- monoclinic CoC2N2S2 (C2/m): PET-OMat-S (machine-learned potential) (remark: doubtful: it includes the strain energy of another functional's geometry) E_form 0.13 eV per atom [experiment: formation enthalpy = 101 kJ/mol, or 0.15 eV/atom (298 K)]
- wurtzite CdS (P63mc), As substituting for S, under -0.8% of biaxial strain in the (0001) plane, 25% As: GGA-PBE (remark: doubtful) total spin magnetic moment of the cell 0.184 Bohr magnetons, maximum site-projected spin moment 0.075 Bohr magnetons
- orthorhombic indium(I) tetrafluoroborate (InBF4) (Pnma), neutral vacancy on the F sublattice (site 1 of 3), 24-atom cell, from the pure elements: r²SCAN ΔEf 6.11 eV
- rhombohedral In2AlScO6 (R3): SevenNet-l3i5 (machine-learned potential) elastic constant C44 70.83 GPa, ω_max(Γ) of the simulation cell 616.8 cm^-1, ΔE_mix vs. R3 ScIn3O6 and R3 ScAl3O6 31.68 meV atom⁻¹, polycrystalline Poisson's ratio ν (Hill average) 0.315, longitudinal sound speed in the polycrystalline material 6.864 km/s, polycrystalline shear wave velocity 3.570 km/s
- W2Mo (Fmmm), (010) surface, 6.7 Å film: PET-OMat-S (machine-learned potential) surface energy 3.09 J m-2
- ζ′-SnAu5: r²SCAN (remark: doubtful) near-Fermi-level density of states (DOS, window half-width ≈ 0.4 eV) 0.249 states/eV per atom
- Ge2SeS, nanosheet: GGA-PBEsol ionization potential (IP) 4.42 eV
- chalcopyrite silver gallium selenide, (110) facet, 4.2 Å film: vdW-DF2 electron affinity χ 4.00 eV
- tetragonal Al2AsP (P-4m2), neutral O interstitial, 32-atom cell, from the pure elements: rSCAN (remark: doubtful: it includes the strain energy of another functional's geometry) ΔEf -2.07 eV
- tetragonal SnSi2C3 (I-4m2), neutral C self-interstitial, 30-atom cell: AM05 (remark: doubtful: the moment doesn't fit the electron count, so bands are partly filled on this k-mesh) total spin magnetic moment of the cell 0.788 Bohr magnetons, maximum site-projected spin moment 0.128 Bohr magnetons
- orthorhombic VTiGe2Si2 (F222), (110) facet, 8.4 Å film: r²SCAN work function 4.14 eV
- trigonal magnesium silicon nitride (MgSiN2) (P3m1): GGA-PBE V/N 11.1 Å^3/atom